MgSn5O6 (Pmm2, no. 25), ultrathin sheet, 1 ML
functional: rVV10
remark: doubtful: it relaxed to a cell whose proportions differ from the given one's by over 8%
calculated band gap: 2.6 eV

MgHf2O5 (Cmcm, no. 63)
functional: DFT-r2SCAN
calculated band gap: 5.5 eV